Computed values

Task: estimate the r2SCAN+rVV10 result for an Al atom (bonded to 3 C, and to N of the surface) of intact adsorbed AlMe3 on Si(100)-(2×1), with one NH2 and one H on each dimer, and every NH2 on the same side of the row (coverage 0.85 per nm²).
Answer: shortest bond length Al-C 1.98 Å, longest bond length Al-C 1.99 Å, bond length Al-N (to the surface) 2.04 Å and height above the adsorbate-free surface's top heavy atom 1.6 Å